Computed values

An O atom (bonded to 4 Zn; 3.32 Å from the defect) at an O vacancy (charge +2; the missing O was bonded to 1 Ga and 3 Zn; nearest metals Zn at 1.8 Å, Zn at 2.1 Å, Zn at 2.3 Å, Ga at 2.5 Å and Zn at 3.2 Å) in amorphous Ga-Zn mixed oxide with a molar Ga-to-Zn ratio of 1:5 was studied in HSE06 on r2SCAN geometries (remark: such values missed their lab check; a learned potential made the glass), where its ¹⁷O quadrupole coupling C_Q (eQV_zz/h) equals -1.67 MHz.